Pb2TiO4 in I4/mmm, on the lattice of Ca2TiO4 by DD-RSH-CAM -> calculated band gap 2.39 eV
AlAsS₄ in I4̄, no. 82 by hybrid DFT (HSE06) -> calculated band gap 2.90 eV
CuSi₂ in Fm3̄m, no. 225 by OFR2 -> calculated band gap 0.00 eV
K₂Li₂HfS₄ in C2/m, no. 12, +2.25% shear strain between [010] and [001] by hybrid DFT (HSE06) -> calculated band gap 2.46 eV
Cd2CrAl3O8 in R-3m, +2.25% shear strain between [11-20] and [0001] by hybrid DFT (HSE06) -> calculated band gap 4.10 eV
Hf2VSe4Te2 in C2/m, at 3 GPa by HSE06+D3(BJ) -> calculated band gap 0.00 eV
GaAl6BN8 in P3m1 by hybrid DFT (HSE06) -> calculated band gap 4.92 eV
Ti₂MoN₃ in Immm, no. 71, at 3 GPa by DFT-PBEsol -> calculated band gap 0.00 eV
La2PbZrO6 in R3 by DFT-PBEsol -> calculated band gap 3.06 eV
LaAgSeTe in R-3m by hybrid DFT (HSE06) -> calculated band gap 2.06 eV
ordered W₀.₆Mo₀.₄ in Fmmm, no. 69, +1.5% uniaxial strain along [001], other dimensions held by DFT (LDA) -> calculated band gap 0.00 eV
Ir₃Si₂ in P3̄m1, no. 164, +1% biaxial strain in the (0001) plane by hybrid DFT (HSE06) -> calculated band gap 0.00 eV
CsRbMgI₄ in Cmmm, no. 65 by B1WC -> calculated band gap 3.66 eV
ordered Mg₀.₅Cd₀.₅SnO₂ in Cmmm, no. 65, on the lattice of MgCdZn2O4 by DFT (LDA) -> calculated band gap 0.00 eV
BaAg₂C₂O₆ in P3̄, no. 147, on the lattice of PbAg2C2O6 by DD-r2SCANH -> calculated band gap 5.56 eV
In2Sn7 in P-31m, +1% biaxial strain in the (0001) plane by TM -> calculated band gap 0.00 eV
B5P2AsSb2 in R3m by hybrid DFT (HSE06) -> calculated band gap 0.99 eV
NaCl-type scandium bismuthide by DFT (LDA) -> calculated band gap 0.00 eV
Nb₂Mo₅ in I4/mmm, no. 139, +1.6% uniaxial strain along [110] by hybrid DFT (HSE06) -> calculated band gap 0.00 eV
monoclinic HfO2 in P21/c, -2.25% biaxial strain in the (001) plane by DFT-PBEsol -> calculated band gap 4.03 eV [measured: unstrained HfO2 (monoclinic, P21/c): band gap = 5.8 eV]
SiGeS4 in I-4 by DFT (LDA) -> calculated band gap 2.39 eV
W₃Au in Pm3̄n, no. 223 by hybrid DFT (HSE06) -> calculated band gap 0.00 eV
Y₃ScO₆ in R3, no. 146, +0.8% uniaxial strain along [0001] by hybrid DFT (HSE06) -> calculated band gap 6.31 eV
PuIr3B2 in P6/mmm, +0.8% biaxial strain in the (0001) plane by HSE12s -> calculated band gap 0.00 eV
LaYO₂Te in I4mm, no. 107, -2.4% biaxial strain in the (001) plane, other dimensions held by hybrid DFT (HSE06) -> calculated band gap 2.31 eV
Bi2O2Se in I4/mmm by DFT-PBEsol -> calculated band gap 0.42 eV
C26H8Br2F14N2O4 in P-1, at 1 GPa by DFT (LDA) -> calculated band gap 1.74 eV
molybdenum disilicide in P6₄22, no. 181, on the lattice of TaSi2 by hybrid DFT (HSE06) -> calculated band gap 0.57 eV
Cs₂TlRhCl₆ in Fm3̄m, no. 225 by rSCAN -> calculated band gap 1.83 eV
AgInSe2 in R3m, Pm order with 50% unlike pairs by HSE12 -> calculated band gap 0.00 eV [measured: AgInSe2 (chalcopyrite, I-42d): band gap = 1.24 eV (direct)]
C₆H₁₁NO₅ in P1, no. 1, +1.5% uniaxial strain along [010] by MS-PBEl -> calculated band gap 5.36 eV
HfWN₂ in P6̄, no. 174, -0.8% biaxial strain in the (10-10) plane by DFT-PBEsol -> calculated band gap 0.00 eV